Simulation summary

Formula & System & Method & Net spin on the atom (in its Voronoi cell) [electrons] \\
\hline
m-hafnium oxide & Fe interstitial, charge 0, spin 1, about C1 symmetry, nucleus: Hf with 7 O at 2.10 to 2.24 Å and 1 Fe at 2.73 Å, 2.73 Å from the atom with the most spin & r2SCAN on HSE06 geometries & -0.102 \\
Si (silicon) & complex of substitutional C and substitutional Au, charge -1, spin 1, about C3v symmetry, nucleus: Si with 4 Si at 2.36 Å, 6.22 Å from the atom with the most spin, mean of 3 alike & PBEsol on HSE06 geometries & 0.018 \\